Simulation summary

1. Na2La2SeS3 (Cm): DFT-PBEsol εs 14.6
2. NbAlCo4 (#216): PET-OMat-S (machine-learned potential) formation energy from the elements -0.24 eV/atom
3. CdZn4S2Te3 (#160), -1.6% (10-10) biaxial strain: hybrid DFT (HSE06) calculated minimum direct band gap 1.315 eV, elastic strain energy 4.127 meV per atom, ⟨σ∥⟩ (tension positive) -1.579 GPa
4. TiPdPtGa (#216): hybrid DFT (HSE06) volume per atom 15.0 A^3/atom